compound, space group, case, functional, remark, dNN(Ru–Ge) at q = 0 [Å]
diamond-cubic germanium, Fd-3m, ruthenium at an interstitial site, r2SCAN meta-GGA, this charge state isn't settled, 2.41